DFT results

r²SCAN gives AlGaNP [P1] (+0.75% uniaxial strain along [100]) a lowest q = 0 optical phonon frequency ν$_{opt}$ (minus sign if imaginary) of 112.8 cm⁻¹. CHGNet 0.3.0 (machine-learned potential) predicts that Cu$_2$Ni [P-3m1, No. 164] (uniaxial [11-20] strain of +2.25%, laterally clamped) has a lowest q = 0 optical phonon frequency ν$_{opt}$ (minus sign if imaginary) of 76.12 cm⁻¹. PBEsol gives Heusler GaCo$_2$Hf (under uniaxial strain of -2% in the [111] direction) a lowest q = 0 optical phonon frequency ν$_{opt}$ (minus sign if imaginary) of 190.6 cm⁻¹. PET-MAD-S 1.6 (machine-learned potential) gives AgLaBaS$_2$Se [Cmcm, No. 63] a lowest q = 0 optical phonon frequency ν$_{opt}$ (minus sign if imaginary) of 35.64 cm⁻¹.